Simulation summary

At the HSE06 hybrid DFT level, a vacancy of N in Si2N2O (Cmc21) (charge -2, spin 1/2, about C1 symmetry, nucleus: Si with 1 O at 1.68 Å, 2 N at 1.78 to 1.82 Å and 1 Si at 2.36 Å, 2.36 Å from the atom with the most spin) (remark: the isotropic part lacks core polarization) shows a ²⁹Si isotropic hf coupling (Axx + Ayy + Azz)/3 of -31.0 MHz and a ²⁹Si anisotropic hyperfine parameter b (with A∥ = a + 2b) of -9.22 MHz.
According to r2SCAN on HSE06 geometries, C incorporated on the Si sublattice in beta-Si3N4 (P63/m, no. 176) (charge -3, spin 1/2, about C1 symmetry, nucleus: Si with 4 N at 1.71 to 1.74 Å, 2.53 Å from the atom with the most spin) (remark: this charge is never the stable one; the isotropic part lacks core polarization) has a ²⁹Si isotropic hf coupling (Axx + Ayy + Azz)/3 of -62.9 MHz and a ²⁹Si anisotropic hyperfine parameter b (with A∥ = a + 2b) of -3.71 MHz.
At the PBEsol on HSE06 geometries level, a vacancy–vacancy defect pair (V_{C}–V_{Si}) in 4H-SiC (4H polytype, charge -3, spin 1/2, on the hexagonal site of C and the quasi-cubic site of Si, about Cs symmetry, nucleus: Si with 4 C at 1.87 to 1.90 Å, 6.2 Å from the atom with the most spin, mean of 2 alike) (remark: the isotropic part lacks core polarization) shows a ²⁹Si isotropic hf coupling (Axx + Ayy + Azz)/3 of -17.0 MHz and a ²⁹Si anisotropic hyperfine parameter b (with A∥ = a + 2b) of -1.15 MHz.
According to PBEsol on HSE06 geometries, Cu incorporated on the Si sublattice in alpha-quartz SiO2 (charge -1, spin 1, about C2 symmetry, nucleus: Si with 4 O at 1.59 to 1.63 Å, 3.11 Å from the atom with the most spin, mean of 2 alike) (remark: the isotropic part lacks core polarization) has a ²⁹Si isotropic hf coupling (Axx + Ayy + Azz)/3 of -1.44 MHz and a ²⁹Si anisotropic hyperfine parameter b (with A∥ = a + 2b) of -1.24 MHz.
At the r2SCAN on HSE06 geometries level, a substitutional Ni dopant in diamond cubic Si (charge +1, spin 1/2, about C3v symmetry, nucleus: Si with 1 Ni at 2.28 Å and 3 Si at 2.36 Å, 2.28 Å from the atom with the most spin) (remark: sensitive to the k-mesh; the isotropic part lacks core polarization) shows a ²⁹Si isotropic hf coupling (Axx + Ayy + Azz)/3 of -95.2 MHz and a ²⁹Si anisotropic hyperfine parameter b (with A∥ = a + 2b) of -25.6 MHz.
According to HSE06 hybrid DFT, a vacancy–F defect pair (V_{Ge}–F_{i}) in zincblende Si0.5Ge0.5 (F-43m, no. 216) (an ordered alloy, charge -2, spin 1/2, about Cs symmetry, nucleus: Si with 4 Ge at 2.40 Å, 6.13 Å from the atom with the most spin, mean of 2 alike) (remark: the isotropic part lacks core polarization) has a ²⁹Si isotropic hf coupling (Axx + Ayy + Azz)/3 of -11.2 MHz and a ²⁹Si anisotropic hyperfine parameter b (with A∥ = a + 2b) of -1.21 MHz.